- NaZnAs [P4/nmm]: r2SCAN meta-GGA total magnetic moment per atom 0.00 μB/atom
- Y4NiGa3 [No. 25]: r2SCAN meta-GGA total magnetic moment per atom 0.04 μB/atom
- In2GeSe4 [No. 12]: r2SCANh total magnetic moment per atom 0.00 μB/atom
- V12Ga3C8 [P63/mcm]: r2SCAN meta-GGA total magnetic moment per atom 0.00 μB/atom
- InGa32Al15O72 [P3]: r2SCAN meta-GGA total magnetic moment per atom 0.00 μB/atom
- mercurous tungstate [No. 15]: r2SCAN+rVV10 total magnetic moment per atom 0.00 μB/atom
- Mg4Te3Se [No. 25]: HSE06+D3 total magnetic moment per atom 0.00 μB/atom
- Ti2Si [No. 140]: DFT (PBEsol) total magnetic moment per atom 0.00 μB/atom
- Cu16Cd7SnSi8Se24S8 [No. 8]: r2SCANh total magnetic moment per atom 0.00 μB/atom
- SrCa7Hf12O32 [No. 8]: r2SCAN meta-GGA total magnetic moment per atom 0.00 μB/atom
- HfAg [No. 129]: r2SCAN meta-GGA total magnetic moment per atom 0.00 μB/atom
- CdAl2GeN4 [I-42m]: r2SCAN meta-GGA total magnetic moment per atom 0.00 μB/atom
- EuH [Fm-3m]: r2SCAN meta-GGA total magnetic moment per atom 3.92 μB/atom
- Sr16TiV7O32 [No. 123]: r2SCAN+U (remark: the magnetic order is undecided) total magnetic moment per atom 0.02 μB/atom
- BaSn(PO4)2 [C2/m]: r2SCAN meta-GGA total magnetic moment per atom 0.00 μB/atom
- RhCu2 [No. 164]: r2SCAN meta-GGA (remark: the magnetic order is undecided) total magnetic moment per atom 0.00 μB/atom
- Sc16Cu32Ga15P [No. 229]: r2SCAN meta-GGA total magnetic moment per atom 0.00 μB/atom
- sodium trithiocarbonate [No. 15]: HSE06 hybrid DFT total magnetic moment per atom 0.00 μB/atom
- Sc2Mg2Zr [I4/mmm]: r2SCAN meta-GGA (remark: the magnetic order is undecided) total magnetic moment per atom 0.23 μB/atom
- cubic perovskite barium titanate: r2SCAN+U+rVV10 total magnetic moment per atom 0.00 μB/atom
- MgPt5Sb [P4/mmm]: r2SCAN meta-GGA total magnetic moment per atom 0.00 μB/atom
- Ti3Ir3Al2 [No. 166]: r2SCAN meta-GGA total magnetic moment per atom 0.21 μB/atom
- Rb24SrCd7I40 [No. 119]: HSEsol total magnetic moment per atom 0.00 μB/atom
- Hf5NiSn3 [P63/mcm]: r2SCAN meta-GGA total magnetic moment per atom 0.00 μB/atom